First-principles data

r²SCAN+rVV10//rev-vdW-DF2 predicts that HCHO* → HCO* + H* on Ru(0001) precovered with 1.3 dmpd nm⁻² (1.59 nm² cell, dmpd: 2,4-dimethylpentadienyl) (remark: the same calculation in rev-vdW-DF2 missed its lab check on clean surfaces' barriers; any barrier to entering the layer is left out) has a saddle-point energy with respect to the gaseous reactant of -1.41 eV.
optB88-vdW//rev-vdW-DF2 gives the decomposition of surface-bound HCHO to surface-bound HCO and H on Rh(111) with 6.0 coadsorbed Cl atoms per nm² (lateral cell area: 1.01 nm²) (remark: the same calculation in rev-vdW-DF2 missed its lab check on clean surfaces' barriers; any barrier to entering the layer is left out) a saddle-point energy with respect to the gaseous reactant of -0.42 eV.
rev-vdW-DF2 predicts that the loss of one O atom from adsorbed HCOOH to the Mo(110) surface, leaving CHOH* and O*, at a (CH3)3CN precoverage of 2.9 per nm² (lateral cell area: 1.75 nm²) (remark: this method missed its lab check on clean surfaces' barriers; any barrier to entering the layer is left out) has a saddle-point energy with respect to the gaseous reactant of -0.90 eV.